| formula | system | method | remark | result |
|---|---|---|---|---|
| clean Si(111)-2×2 with adatoms | band of the symmetric Ge-H stretch of GeH3 bonded to Si (2 modes per cell) at the reacting site after the step Ge2H6(g) → GeH3* + GeH3* (at an adatom and the nearest rest atom (bare Si and bare Si)), 1.5 nm² cell | DFT-PBEsol | not checked against measurements; the product may have lower forms; rough, from few k-points | infrared intensity per cell, sum of the two in-plane polarizations 12 km/mol |
| intermediate 2 of the aqueous Zr(OH)3-OZr(OH)3 + HF reaction (Zr-O bond breaking, cluster model of ZrO2) | 4 further explicit waters, etchant at 1 mol/L, a path on which the metal first binds the new group; at this point: with the bond whole and a new group other than water on the metal | B3LYP-D4/C-PCM | - | Zr-O bond distance (bond to the leaving group) 2.202 Å; new-bond length d(Zr–F) 2.027 Å; angle between the newly bound group and the leaving group at the reaction center 83 degrees |
| bare monoclinic HfO2(-111) | Si atom (bonded to H and 3 C) of intact adsorbed SiHMe3, coverage 0.76 per nm² | PBEsol ΔSCF on r²SCAN+rVV10 geometries | its lab check passed, but had no case like this | Si 2p3/2 BE (vs. E_vac of the adsorbate-free surface, one-point calibration to experiment) 105.98 eV |
| amorphous Ga-Zn oxide (Ga:Zn = 1:1) | Zn atom (bonded to 4 O; 2.80 Å from the defect) at interstitial H (charge +1; as a hydroxyl; nearest metals Zn at 2.5 Å, Ga at 2.5 Å, Ga at 2.5 Å, Ga at 2.6 Å and Zn at 2.8 Å) | HSE06 on r²SCAN geometries | such values missed their lab check; a learned potential made the glass; includes a lasting rearrangement of the glass | QCC C_Q for Zn-67 -12.5 MHz |
| bilayer of MoSiGeN4 (N-Ge-N-Mo-N-Si-N from the bottom) on MoSiGeN4 (N-Si-N-Mo-N-Ge-N from the bottom) midway between AbBcBbA BaAcAaB and AbBcBbA CbBaBbC stacking | atomic planes listed from the bottom, A/B/C for anions and a/b/c for cations | HSE06-D3(BJ) on r²SCAN+rVV10 geometries | not checked against measurements; sensitive to the layer spacing, which this method didn't relax | energy relative to AbBcBbA BaAcAaB stacking 44.29 meV per unit cell |
| InGaZnO4 (amorphous, low density, 4.75 g/cm³) | O atom (neighbours Ga at 1.86 Å (which has 4 O), Zn at 2.06 Å (3 O), Zn at 2.09 Å (4 O), In at 2.20 Å (4 O); 6.91 Å from the defect) at an O vacancy (charge +1; the missing O was bonded to 1 In, 1 Ga and 2 Zn; nearest metals Ga at 2.0 Å, In at 2.1 Å, Zn at 2.7 Å, Zn at 2.8 Å and In at 3.3 Å) | LAK on r²SCAN geometries | not checked against measurements; a learned potential made the glass; this form is never the stable one in HSE06 | Fermi contact coupling A_iso of ¹⁷O -71.2 MHz; ¹⁷O hyperfine principal value (smallest in magnitude) -61.8 MHz; intermediate-magnitude principal value of the ¹⁷O hyperfine tensor -62.0 MHz; ¹⁷O hyperfine tensor eigenvalue of greatest magnitude -89.8 MHz |
| bare monoclinic ZrO2(-111) | ordered monolayer of the thiol C11H25NS (R-SH → RS* + H*, R = 11-aminoundecyl, H* on a surface anion), 2.25 molecules per nm², 1 per cell | rev-vdW-DF2 | this kind of calculation missed its lab check | monolayer height, measured from the uncoated surface's highest atom to the molecules' highest atom with H omitted 7.0 Å |
| gas-phase Cl-atom elimination from BCl3(py), leaving BCl2(py) | py: pyridine | CCSD(T)//ωB97X-D3(BJ) | not checked against measurements | bond dissociation energy D_0 3.73 eV |
| the reaction TiF4* → TiF3* + F* on Si-terminated C54-TiSi2(111) precovered with 5.9 I per nm² | 1.36 nm² cell | rev-vdW-DF2 | the layer has a lower arrangement that the search missed; the surface itself rearranges; a lower path, on which other bonds change too, may exist; DFT didn't follow the whole path | d(Ti–F) at the transition state for the bond being cleaved 2.48 Å; magnitude of the TS imaginary frequency with the slab atoms held fixed 82 cm-1; net QTAIM charge on the adsorbate in the transition state -0.94 e; zero-point energy contribution to the forward activation barrier -0.02 eV |
| HfF4(100) slab | ligand transfer F* + Al(CH3)3 → CH3* + AlF(CH3)2, which hands CH3 to a top Hf atom (originally bonded to 6 F; already with 1 CH3 in place of as many F), 1.52 nm² surface cell | r²SCAN+rVV10 | the product has a lower form | ZPE(separated products) − ZPE(separated reactants) 0.01 eV |
| a-InGaZnO (In:Ga:Zn = 1:1:4) | Zn atom (neighbours O at 1.94, 1.95 and 2.04 Å; H at 1.71 Å; nearest metal Ga at 2.76 Å; 1.71 Å from the defect) at an O vacancy holding one H (charge 0; as H on metal; the missing O was bonded to 1 In and 2 Zn; nearest metals Zn at 1.8 Å, Zn at 1.9 Å, In at 2.5 Å, Zn at 2.8 Å and In at 3.0 Å) | HSE06 on r²SCAN geometries | a learned potential made the glass; this form is never the stable one in HSE06 | s-projected atomic spin population (PAW sphere) 0.003 electrons; α minus β p-electron population in the atom's PAW sphere 0.005 electrons; spin-up minus spin-down d occupation in the atom's PAW sphere 0.006 electrons |
| reaction RuCl2(CO)3* + H* → RuCl(CO)3* + HCl* on Ru/Si-terminated CsCl-type RuSi(110) precovered with 10.3 H per nm² | surface cell area 0.97 nm² | harmonic transition-state theory on optB88-vdW//rev-vdW-DF2 | the same calculation in rev-vdW-DF2 missed its lab check on clean surfaces' barriers; an adsorbed state may be short-lived; may be too fast, as any rise to the separated fragments isn't counted | common logarithm of the rate constant of the forward reaction in s⁻¹ per site, at 200 °C and unit coverages 0.6; common logarithm of the rate constant of the forward reaction in s⁻¹ per site, at 300 °C and unit coverages 2.8; common logarithm of the rate constant of the forward reaction in s⁻¹ per site, at 400 °C and unit coverages 4.4 |
| second saddle point on the aqueous NH2O⁻ cleavage path of the Ge-Ge bond of GeH(OH)2-GeH3 (cluster model of germanium) | 3 further explicit waters, etchant at 1 mol/L, associative path; at this point: Ge-Ge breaks | ωB97M-V/SMD//B3LYP-D4 | - | Ge–Ge(leaving group) Wiberg bond index 0.24; IAO net charge q(Ge) of the central atom 1.39 e; leaving-germanium IAO charge -0.35 e |
| zinc-blende-type ZnO alloyed with Na and In at cation fractions of 4.17% and 4.17%, respectively | 0 GPa, Zn44Na2In2O48 quasirandom supercell, single configuration | r²SCAN+rVV10 | - | volume per cation site 23.92 Å3 |
| gas-phase abstraction Rh(EtCp)(chd) + Br → Rh(cyclo[C(CHCH3)CHCHCHCH])(chd) + HBr | chd: 1,3-cyclohexadiene | ωB97M-V//ωB97X-D3(BJ) | this method missed its lab check on activation energies; the saddle lies below the separated products | ΔH‡ (298 K, doublet path, vs. separated reactants) -7.7 kJ mol⁻¹ |
| corundum (Al2O3) | C_O–V_O pair, total magnetic moment 0 μB for q = +2 and 1 μB for q = +1, metastable configuration at q = +2 | DFT (r2SCAN) | a lower electronic state was found; the carrier changes its orbital on the way; one vibration describes it poorly; such barriers missed their lab check, and real ones can be far lower | classical hole capture barrier at charge +1 from the configuration coordinate diagram 0.10 eV |